Simulation summary

When a free-standing 2D crystal of KSbSeTe is calculated with revPBE+D3(BJ), the E_f is -0.5 eV/atom.

When YSc4N5 (space group I4/m) is calculated with LDA (remark: doubtful: it includes the strain energy of another functional's geometry), the E_f is -2.2 eV/atom.

We ran PET-OMat-S (machine-learned potential) on hexagonal Laves phase ScOs2 (+0.5% [1-100] uniaxial strain) and found that its atomic volume is 17 Å^3/atom.

When Ta2Se5 (space group Cmmm) is calculated with PBEsol, the atomic volume is 28 Å^3/atom.